the reaction Ru(C2H5)Cp(CO)2* → Ru(CH3CH)Cp(CO)2* + H* on Ru(0001) precovered with 3.8 NH per nm², 1.59 nm² cell by rev-vdW-DF2 → transition-state C–H bond length for the bond being broken 1.48 Å, ν‡ (magnitude of the imaginary frequency, fixed slab) 777 cm-1, total net Bader charge of the adsorbed species in the TS geometry -0.98 e, zero-point vibrational energy correction to the forward reaction barrier -0.17 eV
amorphous In-Zn-O with In:Zn = 5:1, O atom (bonded to 3 In and 1 Zn; to 3 In without the defect; 3.64 Å from the defect) at interstitial H (charge -1; as a hydroxyl; nearest metals In at 2.4 Å, In at 2.6 Å, In at 2.6 Å, In at 2.9 Å and In at 3.0 Å) by LAK on r²SCAN geometries (remark: such values missed their lab check; a learned potential made the glass; it may ionize in a larger cell; metals trap two of the electrons, and in HSE06 such forms are almost never as stable as charge +1; includes a lasting rearrangement of the glass) → ¹⁷O quadrupole coupling C_Q (eQV_zz/h) 3.18 MHz
amorphous Ga-Zn-O with Ga:Zn = 5:1, Ga atom (neighbours O at 1.81, 1.84 and 1.86 Å; nearest metal Ga at 2.73 Å; 1.86 Å from the defect) with the most spin in its sphere at an O vacancy holding one H (charge 0; as H on metal; the missing O was bonded to 2 Ga and 1 Zn; nearest metals Ga at 1.8 Å, Ga at 2.0 Å, Zn at 2.4 Å, Ga at 3.1 Å and Ga at 3.1 Å) by LAK on r²SCAN geometries (remark: not checked against measurements; a learned potential made the glass; the isotropic part lacks core polarization; this form is never the stable one in HSE06) → ⁶⁹Ga isotropic hyperfine coupling constant 958 MHz, ⁶⁹Ga principal HFCC (smallest in magnitude) 890 MHz, ⁶⁹Ga HFC tensor principal value of intermediate magnitude 894 MHz, principal ⁶⁹Ga hyperfine coupling constant of largest magnitude 1091 MHz
adsorbed O2 on Al-terminated RuAl(100) by rev-vdW-DF2 (remark: this method missed its lab check) → adsorption energy E_ads (negative = bound) -3.43 eV, ΔE_f [H2O(g)/H2(g) reference] 1.43 eV
baddeleyite-type hafnium(IV) oxide, N replacing O complexed with N replacing O (NO–NO), charge +2, spin 1, on the O site with 3 Hf at a mean 2.08 Å and the O site with 3 Hf at a mean 2.08 Å, about C1 symmetry, nucleus: N with 1 N at 1.27 Å and 2 Hf at 2.22 to 2.26 Å, part of the defect and with the most spin by DD-PBE0 on HSE06 geometries (remark: the sign means little, as η is near 1) → ¹⁴N nuclear quadrupole coupling constant 0.80 MHz
a-Ta2O5 slab with 4.7 surface OH per nm², reaction C5H7O2* + H2O → Hacac + OH* at a full inhibitor layer of acetylacetone (enol) (bound by Hacac + OH* → C5H7O2* + H2O; 3.1 per nm²), 1.27 nm² supercell by r²SCAN+rVV10 (remark: one patch of a glass that a learned potential made; the slab has a lower form) → interatomic distance across the newly formed O–Ta bond in the relaxed product 1.94 Å
hexagonal hafnium metal (P63/mmc), interstitial H atom (H_i), another low-energy configuration, H with 6 neighboring Hf, 2.23 Å from the closest Hf site of the perfect crystal by PBEsol on rescaled r²SCAN geometries (remark: not checked against measurements) → energy relative to the most stable r2SCAN site (H with 4 Hf neighbors) excluding zero-point energy 0.06 eV
InGaZnO4 with an amorphous structure, O atom (bonded to 3 In and 1 Zn; 2.77 Å from the defect) at an O vacancy holding two H (charge +2; as one H on metal and a hydroxyl; the missing O was bonded to 3 In and 1 Zn; nearest metals In at 1.8 Å, Zn at 2.0 Å, In at 2.4 Å, In at 2.6 Å and Ga at 3.5 Å) by LAK on r²SCAN geometries (remark: such values missed their lab check; a learned potential made the glass; includes a lasting rearrangement of the glass) → ¹⁷O quadrupole coupling C_Q (eQV_zz/h) 2.62 MHz
gas-phase ion-pair formation e⁻ + AlMe(NH3) → Al(NH3)⁺ + CH3⁻ + e⁻ by B2GP-PLYP-D3(BJ)//ωB97X-D3(BJ) (remark: not checked against measurements) → 0 K thermochemical threshold energy 7.82 eV
a Si dangling bond (backed by two Si and one Ge) with N in place of the Si near the interface of HfO2/SiO2 on Si0.75Ge0.25(001) strained to Si, 0.5 Å into the Si0.75Ge0.25 from interface 1, the upper (001) face of Si0.75Ge0.25 against SiO2 by hybrid DFT (HSE06) (remark: one site in one model; this method missed its lab check) → isotropic part of the 73Ge hyperfine tensor at the atom with the largest spin, charge state -1 -277.7 MHz
NbCl5 on freestanding 1L-MoS2, adsorbed as the whole molecule, 0.72 per square nanometre by r²SCAN+rVV10 (remark: not checked against measurements) → adsorption energy (negative if bound) -0.46 eV
NH2/NH-terminated amorphous Si3N4 (4.3 NH2/nm², 4.3 NH/nm²), reaction N-H* + Hf(OtBu)4 → N-Hf(OtBu)3* + tBuOH (Hf(OtBu)4 = tetrakis(tert-butoxo)hafnium) at a full inhibitor layer of acetylacetone (enol) (bound by Hacac + NH2* → C5H7O2* + NH3; 3.4 per nm²), less one molecule per cell,, 1.16 nm² supercell by HSE06-D3(BJ)//r²SCAN+rVV10 (remark: not checked against measurements; its edge-sharing tetrahedra may be unusually reactive; one patch of a glass that a learned potential made; the slab has a lower form) → energy change of reaction from isolated reactants to adsorbed products 2.86 eV, overall reaction energy, separated reactants to separated products 1.54 eV
gas-phase ligand-exchange reaction ZrCl4 + SiH(CH3)3 → ZrHCl3 + SiCl(CH3)3 by transition-state theory with Eckart tunneling on r²SCAN-D4//ωB97X-D3(BJ) (remark: not checked against measurements) → log₁₀ of the second-order rate constant (cm³ molecule⁻¹ s⁻¹) in the infinite-pressure limit at 100 °C -27.4, log₁₀ of the second-order rate constant (cm³ molecule⁻¹ s⁻¹) in the infinite-pressure limit at 200 °C -24.7, log₁₀ of the second-order rate constant (cm³ molecule⁻¹ s⁻¹) in the infinite-pressure limit at 300 °C -22.9, log₁₀ of the second-order rate constant (cm³ molecule⁻¹ s⁻¹) in the infinite-pressure limit at 400 °C -21.6
Σ33 (225)[1-10] symmetric tilt grain boundary in bcc Mo by r²SCAN + Landauer transport (remark: this method missed its lab check; may not be converged) → area-normalized resistance 0.744 fΩ m², mean reflection coefficient for electrons 47.4 %, Landauer conductance divided by cross-sectional area 0.6376 ×10¹⁵ S/m²
O-vacancy defect in an a-In-Ga-O film composition of In:Ga = 1:5 (atomic), 180-atom supercell, sample 1, E_F at the CBM, referenced to ½O2 by HSE06 (relaxed in HSE06) (remark: a learned potential made the glass; not checked against measurements) → formation energy of the most favorable site in the +2 charge state 2.94 eV, formation energy of the most favorable site in the 0 charge state 2.97 eV
InGaZnO4 (space group R3m) doped with 1.4×10²¹ cm⁻³ Al on 11.1% of the Zn sites, Ga/Zn layer-ordered crystal, periodic neutral dopants, pristine r2SCAN cell, no SOC by DFT (r2SCAN) (remark: the same calculation in HSE06 missed its lab check) → cc component of the optical mass tensor for undoped host bands rigidly filled to the same electron density 0.519 m_e, conductivity effective mass perpendicular to c (pristine host, rigid-band model, same electron density) 0.444 m_e